4H-silicon carbide, Ni dopant on a C site, on the 2a site with 4 Si neighbours at a mean 1.89 Å by r²SCAN → number of unpaired electrons in the +2 charge state 0.0, number of unpaired electrons in the +1 charge state 1, Ni local moment for q = +1 (PAW sphere) 0.16 Bohr magnetons
(2×1)-reconstructed Si(100) surface with each dimer atom capped by a single F, etch step (*Si)2(*SiF)SiF + ClF(g) → (*Si)(*SiF)SiF2 + *SiCl (ClF breaking the Si-Si back bond), 1.18 nm² cell by RPBE//r2SCAN+rVV10 (remark: r2SCAN+rVV10 missed its lab check on barriers; a lower path may exist) → forward barrier from the adsorbed state 0.47 eV, transition-state energy minus the sum of the isolated reactant energies 0.65 eV, activation energy of the reverse reaction 3.52 eV, overall barrier height (largest energy of any state relative to any preceding state) 0.65 eV
cobalt disilicide (CoSi2) in #225, freestanding 0.75-nm-thick (110)-oriented thin film, 4 atomic layers, with 5 N atoms/nm² adsorbed in an ordered layer on the top face, 300 K, current along [001] by PBEsol on rescaled r2SCAN geometries (remark: not checked against measurements) → ballistic-limit G/W 4.48 G₀/nm, specific ballistic conductance Gb/A 0.462 ×10¹⁵ S/m², ratio of ballistic conductance per cross-sectional area to that of the bulk 0.574, electrical conductivity normalized to the bulk value for the same constant relaxation time 0.220, ballistic conductance ratio G/G_clean (same crystallographic direction) 0.688
a-SiO2 with a surface OH coverage of 4.1 per nm², H2O adsorbed on a full inhibitor layer of 2,2,6,6-tetramethyl-3,5-heptanedione (enol) (bound by Hthd + OH* → C11H19O2* + H2O; 1.4 per nm²), 1.45 nm² cell by r2SCAN+rVV10 (remark: one patch of a glass that a learned potential made; the reference surface relaxed to a lower form; the slab has a lower form) → change in surface dipole moment per simulation cell upon adsorption (positive when its positive end faces outward) -0.07 e Å, shift in the adsorption energy due to zero-point vibrations 0.08 eV, harmonic adsorption entropy at 250 °C and 1 bar -131 J/(mol K)